{"compound": "ZnO(0001) (wurtzite, hydroxylated, 5.6 bridging OH/nm²)", "system": "Zn atom (in C2H5OZn; bonded to O, and to 2 O of the surface) of the adsorbed product of the step O-ZnEt* + N2O → O-Zn(OEt)* + N2 (earlier: ZnEt2 binds at O-H and loses Et as C2H6), adsorbed at an areal density of 0.92/nm²", "method": "r2SCAN ΔSCF on r2SCAN+rVV10 geometries", "remark": "its lab check passed, but had no case like this; the slab has an unscreened polarization field; the product may have lower forms", "final-state relaxation term in BE(Zn 2p3/2) − BE(substrate Zn 2p3/2) [eV]": 0.04}